Q: What does r²SCAN give for a neutral Pt monovacancy (site 1 of 4) in Ge1 Pt4 Si3 (Pm) (32 atoms/cell)?
A: The DOS near EF (about ±0.4 eV) is 0.252 states/eV per atom.

Task: estimate the LDA result for Ge at the In position in Ag1 Cu1 In4 (I422) (25% Ge-doped).
Answer: DOS near EF (about ±0.4 eV) 0.322 states/eV per atom

Task: estimate the r²SCAN result for Zn at the Al position in V2AlC MAX phase (P63/mmc) (25% Zn-doped).
Answer: DOS near EF (about ±0.4 eV) 0.553 states/eV per atom

Task: estimate the GGA-PBE result for vanadium at the Ti position (site 2 of 2) in Hf1 Si8 Ti3 (C222) (substituted fraction x = 1/6).
Answer: DOS near EF (about ±0.4 eV) 0.305 states/eV per atom

Q: What does vdW-DF-cx give for a neutral Nb-on-W antisite (next to 3 S and 3 Se) in NbWS3Se (P1) (24-atom cell)?
A: The DOS near EF (about ±0.4 eV) is 0.516 states/eV per atom.

Q: What does r²SCAN give for In substituting for Fe in FeTe (Cmme) (under -2.4% of biaxial strain in the (001) plane, 1 in 16)?
A: The DOS near EF (about ±0.4 eV) is 0.585 states/eV per atom, the spin polarization around the Fermi energy is -5.89 %, the net spin magnetic moment per cell is 2.131 μB and the largest on-site spin moment is 2.750 μB.

Q: What does optB88-vdW give for Nb substituting for Zr in C15 ZrCo2 (Fd-3m) (12.5% Nb)?
A: The DOS near EF (about ±0.4 eV) is 1.317 states/eV per atom.

Task: estimate the r²SCAN result for a neutral Li-on-Pd antisite defect in Heusler LiPd2Ge (Fm-3m) (32 atoms/cell) (remark: doubtful: the average over energy may be far from the value at the Fermi level itself, and can even change the other way).
Answer: DOS near EF (about ±0.4 eV) 0.376 states/eV per atom

Q: What does GGA-PBEsol give for Mo1 Si8 W3 (Immm)?
A: The DOS near EF (about ±0.4 eV) is 0.132 states/eV per atom.

Q: What does GGA-PBEsol give for Zn at the Al position (next to 8 Al and 4 W) in Al6 Nb1 W1 (P4/mmm) (2.08% Zn-doped)?
A: The DOS near EF (about ±0.4 eV) is 0.399 states/eV per atom.

Q: What does vdW-DF-cx give for Cr1 Mo1 N4 W2 (P-3m1) (remark: doubtful)?
A: The DOS near EF (about ±0.4 eV) is 0.501 states/eV per atom.

Q: What does GGA-PBEsol give for Na (Fm-3m)?
A: The DOS near EF (about ±0.4 eV) is 0.501 states/eV per atom.

Task: estimate the GGA-PBEsol result for La1 Si2 Zn3 (P6/mmm).
Answer: DOS near EF (about ±0.4 eV) 0.446 states/eV per atom

Q: What does GGA-PBEsol give for Pb at the Bi position (site 3 of 3) in Bi2 Pt1 (P31m) (16.7% Pb-doped)?
A: The DOS near EF (about ±0.4 eV) is 0.437 states/eV per atom.

Q: What does GGA-PBEsol give for In3 Te4 (Fd-3m)?
A: The DOS near EF (about ±0.4 eV) is 0.326 states/eV per atom.

Q: What does SCAN give for Hf4CN3 (Pm-3m)?
A: The DOS near EF (about ±0.4 eV) is 0.269 states/eV per atom.

Task: estimate the GGA-PBE result for Ge2 Nb1 Si2 Ta1 Ti2 (Pmm2).
Answer: DOS near EF (about ±0.4 eV) 0.505 states/eV per atom and ΔH_mix relative to TiNbSiGe (Pmmn) and TiTaSiGe (Pmmn) -0.422 meV/atom

Task: estimate the GGA-PBE result for Zn at the Al position (next to 9 Al and 2 Ru) in Al12 Cu1 Ru1 (Amm2) (substituted fraction x = 1/48).
Answer: DOS near EF (about ±0.4 eV) 0.400 states/eV per atom

Q: What does GGA-PBEsol give for Si at the In position (next to 4 Sb) in As1 Ga4 In2 Sb5 (Pm) (substituted fraction x = 1/4) (remark: doubtful)?
A: The DOS near EF (about ±0.4 eV) is 0.138 states/eV per atom.

Task: estimate the GGA-PBEsol result for Ni1 Sb1 Se1 (P213).
Answer: DOS near EF (about ±0.4 eV) 0.452 states/eV per atom

Q: What does LDA give for a neutral Ir monovacancy in Ir1 Nb1 Ta2 (Fm-3m) (32 atoms/cell)?
A: The DOS near EF (about ±0.4 eV) is 0.555 states/eV per atom.

Task: estimate the GGA-PBEsol result for Pt at the Pd position in Au1 Pd1 (R-3m) (in-plane biaxial strain of +0.8%, (0001) orientation (pseudocubic {111}), 1-in-16 substitution).
Answer: DOS near EF (about ±0.4 eV) 0.664 states/eV per atom

Task: estimate the LAK result for Gd substituting for Sc in C15 ScIr2 (Fd-3m) (1 in 8).
Answer: DOS near EF (about ±0.4 eV) 0.696 states/eV per atom, spin polarization around the Fermi energy 1.77 %, net spin magnetic moment per cell 6.979 μB and largest on-site spin moment 6.753 μB

Q: What does r²SCAN give for Al1 C6 Hf4 Nb1 (C2)?
A: The DOS near EF (about ±0.4 eV) is 0.144 states/eV per atom.

Task: estimate the r²SCAN result for Ni1 Ru1 Si2 Zr1 (F222).
Answer: DOS near EF (about ±0.4 eV) 0.444 states/eV per atom

Task: estimate the LDA result for W at the Mo position in Hf1 Mo4 Zr1 (F-43m) (25% W-doped).
Answer: DOS near EF (about ±0.4 eV) 0.564 states/eV per atom

Q: What does AM05 give for cubic MoO3?
A: The DOS near EF (about ±0.4 eV) is 0.198 states/eV per atom.

Q: What does GGA-PBEsol give for a neutral Sn-on-P antisite defect in Br1 In1 P1 Sn1 (R3m) (28 atoms/cell)?
A: The DOS near EF (about ±0.4 eV) is 0.372 states/eV per atom.

Q: What does LDA give for B1 Ga1 Sb2 (R3m)?
A: The DOS near EF (about ±0.4 eV) is 0.087 states/eV per atom.

Task: estimate the LDA result for C1 Ge3 Si2 (P3m1).
Answer: DOS near EF (about ±0.4 eV) 0.106 states/eV per atom

Task: estimate the LDA result for a neutral Sn monovacancy in NiAs-type SnCu (32 atoms/cell).
Answer: DOS near EF (about ±0.4 eV) 0.329 states/eV per atom

Q: What does GGA-PBE give for a neutral Si monovacancy in La1 Pt3 Si1 (Pm) (30 atoms/cell)?
A: The DOS near EF (about ±0.4 eV) is 0.396 states/eV per atom.